formula & system & theory & remark & result \\
\hline
bare rutile TiO2(110) & ordered monolayer of the phosphonic acid C10H6F17O3P (R-PO(OH)2 → RPO3H* + H*, R = 1H,1H,2H,2H-perfluorodecyl, H* on a surface anion) & optB88-vdW on rev-vdW-DF2 geometries & not checked against measurements; sensitive to the slab's thickness; a small difference, which magnifies errors & differential reaction energy per molecule from 2.09 to 2.61 molecules/nm² (negative = favorable) -3.7 eV; differential reaction energy per molecule from 2.61 to 3.49 molecules/nm² (negative = favorable) -1.8 eV \\
bare α-Al2O3(0001) & ordered monolayer of the thiol C18H38S (R-SH → RS* + H*, R = octadecyl, H* on a surface anion) & rev-vdW-DF2 & not checked against measurements; a small difference, which magnifies errors & differential reaction energy per molecule from 2.56 to 3.41 molecules/nm² (negative = favorable) -3.0 eV; differential reaction energy per molecule from 3.41 to 5.11 molecules/nm² (negative = favorable) -2.6 eV \\